When Ge$_4$Sb$_4$Ti$_3$W (001) (space group No. 99) (sites: 1) is calculated with RPA, on RPBE's structures, the hydrogen adsorption energy in the random phase approximation is -0.23 eV, the OH adsorption energy E$_{ads}$ calculated within the random-phase approximation (RPA) is 0.02 eV and the ΔE_H* − ΔE_OH* at the RPA level is -0.26 eV. We ran RPA, on RPBE's structures on GaNi$_2$Si$_3$ (0001) (space group No. 166) (sites: 1) and found that its hydrogen adsorption energy in the random phase approximation is -0.06 eV, its CO adsorption energy E$_{ads}$ calculated within the random-phase approximation (RPA) is -0.03 eV and its ΔE_H* − ΔE_CO* at the RPA level is -0.03 eV.